HSE06 on r²SCAN geometries run on amorphous mixed oxide of indium, gallium and zinc in the atomic proportions 1:3:2, O atom (bonded to 2 In and 2 Ga; to 2 In and 1 Ga without the defect; 3.13 Å from the defect) at interstitial H (charge +1; as a hydroxyl; nearest metals Zn at 2.3 Å, In at 2.6 Å, Ga at 2.8 Å, Zn at 2.9 Å and Ga at 2.9 Å) (remark: such values missed their lab check; a learned potential made the glass; includes a lasting rearrangement of the glass) finished: quadrupole coupling C_Q of ¹⁷O = 2.22 MHz
optB88-vdW//rev-vdW-DF2 run on atomic H adsorbed on Ru/Si-terminated CsCl-type RuSi(110) precovered with 3.1 Cl per nm², 0.97 nm² cell (remark: the same calculation in rev-vdW-DF2 missed its lab check on clean surfaces) finished: formation energy (against H2(g)) = -0.22 eV, change in adsorption energy from the clean surface (positive if weaker) = -0.03 eV
ωB97X-D3(BJ) run on gaseous NbPhF4, name: tetrafluoro(phenyl)niobium finished: Nb-C distance (center to ligand) = 2.115 Å, shortest Nb-F distance (center to ligand) = 1.847 Å, longest Nb-F distance (center to ligand) = 1.874 Å, smallest C-Nb-F angle = 89 degrees, largest C-Nb-F angle = 116 degrees, smallest F-Nb-F angle = 90 degrees
r²SCAN ΔSCF on r²SCAN+rVV10 geometries run on α-cristobalite SiO2(101) surface with 4.9 single silanol groups per nm², W atom (in Cl3HW; bonded to H and 3 Cl, and to 2 O of the surface) of the adsorbed product of the step O-WCl4* + AlHMe2 → O-WHCl3* + AlMe2Cl (earlier: WCl5 binds at O-H and loses Cl as HCl), coverage 0.61 per nm² (remark: its lab check passed, but had no case like this; its calibration, in a metal, may not carry over; the product may have lower forms; less sure, as electrons probably drifted into a level that the hole pulls down; about the mean of a spin-split line; less sure for a transition metal in a compound) finished: core-level W 4f7/2 binding energy (from the vacuum level of the adsorbate-free surface, calibrated to one measured line) = 40.54 eV
r²SCAN+rVV10//rev-vdW-DF2 run on H* on I-precovered, Al/Sc-terminated Al3Sc(111) (6.0 I/nm²), 1.16 nm² cell (remark: the same calculation in rev-vdW-DF2 missed its lab check on clean surfaces) finished: formation energy (against H2(g)) = -0.38 eV, change in adsorption energy from the clean surface (positive if weaker) = 0.13 eV
r²SCAN with HSE06 band edges run on rutile magnesium fluoride, interstitial nickel atom (remark: a lower state may be missing; an unsure finite-size correction) finished: zero phonon line (hole capture at charge +1) = 5.03 eV, relaxation energy (hole capture at charge +1) = 2.26 eV, mean phonon energy (hole capture at charge +1) = 48 meV, lower bound on the Huang Rhys factor (hole capture at charge +1) = 47.0, classical barrier to nonradiative capture (hole capture at charge +1) = 0.85 eV, emission width at 300 K (hole capture at charge +1) = 0.91 eV
RPBE run on NO on bare θ-phase TaN(0001) terminating in Ta, coverage 1.12 per nm², intact (remark: the same calculation in r2SCAN+rVV10 missed its lab check; the surface is metastable, as it has a lower form; at best metastable, as a reacted form is lower in r2SCAN+rVV10) finished: adsorption energy (negative if bound) = -3.90 eV
DFT-r2SCAN run on amorphous In-Ga-Zn oxide (In:Ga:Zn = 5:1:6), 12 O atoms (those within 4 Å of the defect) at interstitial H (charge -1; as H on metal; nearest metals In at 1.9 Å, In at 2.1 Å, Zn at 2.7 Å, Zn at 2.9 Å and In at 3.1 Å) (remark: not checked against measurements; a learned potential made the glass; usually not the lowest form at this charge; without the cell's charged background, about 0.2 eV higher per unit of positive charge) finished: mean initial-state O 1s binding-energy shift (relative to the same atoms without the defect) = -0.01 eV
HSE06 on r²SCAN geometries run on amorphous In-Zn oxide (In:Zn = 5:1), O atom (bonded to 3 In at 2.03 to 2.11 Å), defect-free, quenched sample 5 (remark: such values missed their lab check; a learned potential made the glass) finished: quadrupole coupling C_Q of ¹⁷O = 2.98 MHz
HSE06-D3(BJ)//r²SCAN+rVV10 with a ωB97M-V cluster correction run on Si(001)-(2×1) with all other surface sites capped by Br, reaction BH3(g) → BH2* + H* (dissociative adsorption) at the two atoms of one dimer (bare Si and bare Si), 2.36 nm² cell (remark: r2SCAN+rVV10 missed its lab check on barriers; a higher saddle may lie on the way; the saddle covers only a later part of the step; the saddle covers only part of the step) finished: reverse barrier = 0.10 eV
RPBE on r²SCAN geometries run on titanium trialuminide (TiAl3) (I4/mmm), vacancy-assisted osmium migration, starting from Os on Al's site and a vacancy of Al, whose lowest pair has Os moved to Ti's site (remark: not checked against measurements; the host rearranges differently round the pair and the lone vacancy) finished: solute-vacancy binding energy (positive if they attract) = 0.54 eV
optB88-vdW//rev-vdW-DF2 run on reaction Ru(CH2CHCHCH2)(PhEt)* → Ru(CH2CHCHCH)(PhEt)* + H* on Ru(0001) precovered with 7.5 O per nm², 1.59 nm² cell, PhEt: ethylbenzene (remark: the same calculation in rev-vdW-DF2 missed its lab check on clean surfaces' barriers; an adsorbate's ring lies on the surface, and has nearly left its metal; an adsorbed state may be short-lived; the barrier may be far too high, as the path may not begin at the reactant's lowest pose) finished: activation barrier from the adsorbed reactant = 0.89 eV
PBEsol ΔSCF on r²SCAN+rVV10 geometries run on NiAl(110) (clean surface), Mg atom (bonded to 5 C, and to 2 Ni and Al of the surface) of adsorbed MgCp2 (with a ligand detached from its metal), coverage 1.08 per nm² (remark: its lab check passed, but had no case like this; partly dissociated, with a bond stretched by over 18%; its calibration, in a metal, may not carry over) finished: core-level Mg 2p3/2 binding energy (from the Fermi level, calibrated to one measured line) = 50.26 eV
harmonic transition-state theory on rev-vdW-DF2 run on the reaction CH3CH2CH2CH2* → CH3CH2CH2CH* + H* on Co/Si-terminated CoSi2(110) (remark: this method missed its lab check on barriers; the barrier may be too low, as DFT didn't follow the whole path) finished: log10 of the forward rate constant in s⁻¹ (200 °C) = 7.4, log10 of the forward rate constant in s⁻¹ (300 °C) = 8.4, log10 of the forward rate constant in s⁻¹ (400 °C) = 9.1, log10 of the backward rate constant in s⁻¹ (300 °C, per site at unit coverages) = 7.7
ωB97X-D3(BJ) run on gaseous Cu(CH3NC(CH3)NCH2) finished: dipole moment = 2.70 D
rev-vdW-DF2 with HSE06 band edges run on ordered GeSe0.75S0.25 (P-1), gallium at the germanium position, an ordered alloy, on the 2i site with 1 S + 2 Se neighbours at a mean 2.53 Å, with the pure elements as reservoirs (remark: not checked against measurements) finished: formation energy with Fermi level in mid gap = -0.09 eV, most stable charge with Fermi level in mid gap = -1 e